Bi2STeH2 [P-3m1] / WC / density of states within about 0.2 eV of the Fermi level 0.091 states/eV per atom